r²SCAN+D3(BJ) gives a 2D sheet of MoSSe in Cm (N = 3 layers) a nearest-neighbor distance averaged over all atoms of 2.440 Å, a thickness t measured between outermost atomic centres of 16.12 Å and a mean spacing of neighbouring layers of 6.383 Å.

PBE predicts that the (10-10) surface of AuAg in R-3m (6.8 Å film) has a nearest-neighbor distance averaged over all atoms of 2.838 Å, a separation of the film's two opposite outermost atomic planes of 5.623 Å and a shortest interatomic distance of 2.819 Å.

LDA predicts that the rutile VO$_{2}$ (001) surface in P4$_{2}$/mnm (4.1 Å slab) has a nearest-neighbor distance averaged over all atoms of 1.801 Å, a separation of the film's two opposite outermost atomic planes of 2.636 Å and a shortest interatomic distance of 1.795 Å.

PBE predicts that the (010) surface of WMo2 in Fmmm (9.0 Å film) has a nearest-neighbor distance averaged over all atoms of 2.679 Å, a separation of the film's two opposite outermost atomic planes of 6.591 Å and a shortest interatomic distance of 2.675 Å.

PBE predicts that the NaNO$_{2}$ (010) surface in Imm2 (13.7 Å slab) has a nearest-neighbor distance averaged over all atoms of 1.564 Å, a separation of the film's two opposite outermost atomic planes of 13.03 Å and a shortest interatomic distance of 1.250 Å.

PBEsol predicts that the (001) surface of baddeleyite (ZrO$_{2}$) (10.4 Å slab) has a nearest-neighbor distance averaged over all atoms of 2.019 Å, a separation of the film's two opposite outermost atomic planes of 9.969 Å and a shortest interatomic distance of 1.966 Å.

PBEsol gives the AgRu (11$\bar{2}$0) surface in P$\bar{6}$m2 (5.4 Å slab) a nearest-neighbor distance averaged over all atoms of 2.511 Å, a separation of the film's two opposite outermost atomic planes of 4.317 Å and a shortest interatomic distance of 2.329 Å.

r2SCAN gives the CdBiS$_{2}$Br (100) surface in C2/m (13.3 Å slab) a nearest-neighbor distance averaged over all atoms of 2.598 Å, a separation of the film's two opposite outermost atomic planes of 11.33 Å and a shortest interatomic distance of 2.494 Å.